Computed values

LiCuS (lithium copper sulfide) (P4̄3m, cubic) / HSE06 / calculated Eg: 2.52 eV; vs experiment: LiCuS (phase not stated): optical gap = 2.0 eV (assuming indirect transition, sputtered film, optical transmission and reflection)